Compound, Space group, Case, Theory, Remark, Result
Lu2CS, P63/mmc, -, DFT (PBEsol), -, density of states within about 0.2 eV of the Fermi level 0.074 states/eV per atom; shear modulus (Hill average) 91.02 GPa; Young's modulus (Hill average) 217.6 GPa; elastic constant C11 236.9 GPa; elastic constant C12 60.92 GPa; elastic constant C13 54.83 GPa
AlB2-type ZrB2, -, +3% [0001]/[1-100] shear strain, r2SCAN meta-GGA, -, mean distance to the nearest neighbour 2.056 Å; shortest distance from B to its first shell of neighbours 1.829 Å; longest distance from B to its first shell of neighbours 1.829 Å
InGa2Ge, R-3m, -, HSE06 hybrid DFT, -, computed band gap 0.0 eV
KIF2, P6_3/mmc, biaxially strained by +1.5% in the (10-10) plane, DFT (PBEsol), without LO-TO splitting, highest zone-center phonon frequency 463 cm⁻¹
TaRuRh2, P4/mmm, -, MACE-MPA-0 (machine-learned potential), -, formation energy -0.5 eV per atom
InGa2B2Sb5, R3m, P = 1.5 GPa, r2SCAN+SOC, -, computed band gap 0.0 eV
Na2CdOTe, P4/mmm, -, GW (G₀W₀@r2SCAN), doubtful, onset of strong absorption (10 per μm) 2.199 eV; reflectance at 589 nm 22.81 %; refractive index at 589 nm 2.751; extinction coefficient at 589 nm 0.430; refractive index at 193 nm 2.098; extinction coefficient at 193 nm 1.715
RuCu2, P-3m1, -, HSE06 hybrid DFT, -, density of states within about 0.2 eV of the Fermi level 0.501 states/eV per atom; mean Fermi velocity 6.280 10⁵ m/s
W4Ni3, P6/mmm, -, r2SCAN meta-GGA, -, density of states within about 0.2 eV of the Fermi level 1.112 states/eV per atom
Zr4B2SbS, P-6m2, -, r2SCAN meta-GGA, -, formation energy -1.1 eV per atom
Rb2HfCl4Br2, I4/mmm, -, DFT (PBEsol), doubtful, mean electron effective mass 1.37 electron masses
La2Zn2AsSbO2, P4mm, -, r2SCAN meta-GGA, -, lowest optical phonon at the zone centre (negative if imaginary) 57.69 cm⁻¹; mean lattice thermal conductivity at 300 K 4.521 W/(m K); lattice thermal conductivity across the c axis at 300 K 5.665 W/(m K); lattice thermal conductivity along the c axis at 300 K 2.233 W/(m K); mean lattice thermal conductivity at 300 K with a single isotope of each element 4.546 W/(m K)